Calculated properties

C14H12Cl3N5Os [C2/c] by r²SCAN+rVV10 -> average Bader charge of Os 1.86 e, average Bader charge of C 0.13 e, average Bader charge of N -0.76 e, average Bader charge of H 0.16 e, average Bader charge of Cl -0.58 e
Cu6VWSe8 [F-43m] by r2SCAN -> average Bader charge of Cu 0.39 e, average Bader charge of V 1.33 e, average Bader charge of W 1.26 e, average Bader charge of Se -0.62 e
Ir3LaP2 [C2/m] by r2SCAN -> average Bader charge of La 1.63 e, average Bader charge of Ir -0.41 e, average Bader charge of P -0.20 e
RhCo3 [Pm-3m] by r2SCAN -> average Bader charge of Co 0.20 e, average Bader charge of Rh -0.59 e
SnY6Se3S2 [C2/m] by r2SCAN -> average Bader charge of Y 1.71 e, average Bader charge of Sn -1.98 e, average Bader charge of Se -1.56 e, average Bader charge of S -1.78 e
Cu2MgLa6 [Immm] by r2SCAN -> average Bader charge of La 0.64 e, average Bader charge of Mg -0.80 e, average Bader charge of Cu -1.51 e
Y4SbPS2 [P2/m] by r2SCAN -> average Bader charge of Y 1.77 e, average Bader charge of Sb -1.78 e, average Bader charge of P -2.04 e, average Bader charge of S -1.63 e
LaY6In [P4/mmm] by r2SCAN -> average Bader charge of La -0.31 e, average Bader charge of Y 0.47 e, average Bader charge of In -2.26 e
GaFe2 [P6_3/mmc] by r2SCAN -> average Bader charge of Fe 0.08 e, average Bader charge of Ga -0.16 e
ZnSeO3·H2O [P21/c] by r²SCAN+rVV10 -> average Bader charge of Zn 1.42 e, average Bader charge of H 0.63 e, average Bader charge of Se 2.05 e, average Bader charge of O -1.18 e
Sc4Co2Pd [R-3m] by r2SCAN -> average Bader charge of Sc 1.39 e, average Bader charge of Co -1.93 e, average Bader charge of Pd -1.68 e
Pd2PtSb [P4/mmm] by r2SCAN -> average Bader charge of Pd -0.13 e, average Bader charge of Pt -0.51 e, average Bader charge of Sb 0.76 e
Pd9GaSn2 [P4/mmm] by r2SCAN -> average Bader charge of Pd -0.27 e, average Bader charge of Ga 0.67 e, average Bader charge of Sn 0.88 e
K3FrI4 [P2/c] by r²SCAN+rVV10 -> average Bader charge of Fr 0.80 e, average Bader charge of K 0.84 e, average Bader charge of I -0.83 e
TiU3K4N8 [C2] by r2SCAN -> average Bader charge of K 0.78 e, average Bader charge of U 2.40 e, average Bader charge of Ti 2.00 e, average Bader charge of N -1.54 e
Ga4Pd2Mg3 [C2/m] by r2SCAN -> average Bader charge of Mg 1.60 e, average Bader charge of Pd -1.52 e, average Bader charge of Ga -0.44 e